Crystal & Space group & Case & Functional & Remark & Result & lab value \\
\hline
hexagonal ordered ScTe0.5S0.5 & P63/mmc & using the Y2TeS cell parameters & r²SCAN & doubtful & intrinsic resistivity at 300 K 94.1 uOhm cm & - \\
InAl2Sn & Fm-3m & on the lattice of InGa2Sn & r²SCAN & - & nearest-neighbor distance averaged over all atoms 3.092 Å; average Al-site bond length (8 nearest neighbors) 3.092 Å & - \\
tetragonal Hf3Cu2 & I4/mmm & at 4 GPa & r²SCAN & without LO-TO splitting & highest Γ-point phonon frequency 191 1/cm & - \\
tetragonal AgCu2I4 & I-4 & - & r²SCAN & - & cell length a 6.184 Å; c-axis length 11.90 Å; density ρ 5.417 g/cm³; nearest-neighbor distance averaged over all atoms 2.615 Å & - \\
rhombohedral Sn5S2Se2Te & R3m & +2.4% biaxial strain parallel to (10-10) & r²SCAN & doubtful: the cells may differ in a second way, such as a distortion that only some of them made, so their differences needn't come from the stated change & strain energy 4.707 meV atom⁻¹ & - \\
monoclinic AgHfNbO5 & C2/c & using the AgHfVO5 cell parameters & HLE16 & - & average ε_∞ 3.861; zero-frequency electronic refractive index (directional average) 1.965 & - \\
tetragonal SbSO & I4/mmm & uniaxial strain ∥ [110]: +2%, transverse dimensions constant & r2SCAN-L & - & theoretical energy band gap 0.00 eV & - \\
trigonal ordered Sn0.25Si0.75 & P3m1 & +0.75% biaxial strain parallel to (0001) & HSE06 & doubtful & theoretical direct band gap 0.600 eV & - \\
tetragonal Au2PSe4 & I-42m & using the Cu2PSe4 cell parameters & PBEsol & - & electronic DOS in a window of about ±0.2 eV centered on the Fermi energy 0.566 states/eV per atom & - \\
monoclinic Ba2CuNiO4 & C2/m & -1% biaxial strain parallel to (001) & SevenNet-l3i5+D3(BJ) (machine-learned potential) & - & V/N 15.6 Å3/atom & - \\
orthorhombic TaNbAg3 & Cmcm & - & PBEsol & doubtful & electronic DOS in a window of about ±0.2 eV centered on the Fermi energy 0.844 states/eV per atom & - \\
tetragonal ordered Rb1.5K0.5O & P-4m2 & - & WC & - & CBM effective mass 0.36 m₀ & - \\
RuO2 & P42/mnm & - & PBEsol & - & intrinsic resistivity at 300 K 39.2 uOhm cm & resistivity 35 μΩ cm \\
tetragonal VNiGa & I4mm & using the VRuGa cell parameters & HSE06 & - & electronic DOS in a window of about ±0.2 eV centered on the Fermi energy 0.701 states/eV per atom; average v_F 4.034 10⁵ m/s & - \\
hexagonal AuZn5 & P-62m & -0.5% biaxial strain parallel to (0001) & PBEsol & - & lowest zone-centre optic mode frequency (negative when imaginary) 85.18 1/cm & - \\
orthorhombic Pd4Ge & Cmmm & - & TM & - & E_f -0.32 eV atom⁻¹ & - \\
cubic ordered Cs0.75Rb0.25Au & Pm-3m & - & PBEsol & - & E_f -0.09 eV atom⁻¹ & - \\
monoclinic MgHg3S2Te2 & Pm & +0.8% biaxial strain parallel to (001) & r²SCAN & - & lowest zone-centre optic mode frequency (negative when imaginary) 11.71 1/cm & - \\
rhombohedral Ga4NP2Sb & R3m & using the Ga4NP2As cell parameters & HSE06 & - & theoretical energy band gap 0.00 eV & - \\
trigonal ScInPbI6 & P312 & - & PBEsol & - & hole effective mass m_h* harmonically averaged over directions 1.320 m₀; VRH shear modulus G 4.80 GPa; VRH Young's modulus 13.01 GPa; stiffness matrix element C11 25.86 GPa; stiffness matrix element C12 17.34 GPa & - \\
MgCd2S3 & I-4m2 & +0.5% uniaxial strain along [001] & r²SCAN & - & strain energy 0.035 meV atom⁻¹; uniaxial stress (+ tensile, − compressive) 0.136 GPa & - \\
rhombohedral Pb3CdS2Se2 & R3m & -3% uniaxial strain parallel to [11-20] & r²SCAN & - & V/N 26.1 Å3/atom & - \\
cubic Co2ZnSn & Fm-3m & +0.8% biaxial strain parallel to (110) & HSE06 & doubtful & strain energy 0.971 meV atom⁻¹; average in-plane stress (σ_xx + σ_yy)/2 (tensile > 0) 1.202 GPa & - \\
rhombohedral ordered Si0.3Ge0.7 & R3m & - & PET-OMAD-S (machine-learned potential) & - & lowest zone-centre optic mode frequency (negative when imaginary) 46.18 1/cm & - \\
orthorhombic Sr2PdGe & Amm2 & - & r2SCAN+SOC & - & E_f -0.67 eV atom⁻¹ & - \\
NaInS2 & P3m1 & - & rSCAN & doubtful: it includes the strain energy of another functional's geometry & E_f -1.04 eV atom⁻¹ & - \\
cubic NbIrPb & F-43m & - & N12-SX & - & theoretical direct band gap 2.177 eV & - \\
trigonal Cd4Zn2STe5 & P3m1 & - & PBEsol & - & lowest zone-centre optic mode frequency (negative when imaginary) 19.47 1/cm & - \\
AuSn2Sb & R3m & - & optB88-vdW & - & electronic DOS in a window of about ±0.2 eV centered on the Fermi energy 0.514 states/eV per atom; average v_F 8.192 10⁵ m/s & - \\
trigonal Cs2AgRhH6 & P-3m1 & - & WC & - & VRH shear modulus G 9.49 GPa; VRH Young's modulus 25.01 GPa; stiffness matrix element C11 32.94 GPa; stiffness matrix element C12 14.04 GPa; stiffness matrix element C13 2.11 GPa & - \\
tetragonal LaMo2Ga2C & P4/mmm & - & PET-OMAD-S (machine-learned potential) & - & V/N 16.7 Å3/atom & - \\
tetragonal MoPtAl2 & P4/mmm & -1% biaxial strain parallel to (001) & HSE06 & - & theoretical energy band gap 0.00 eV & - \\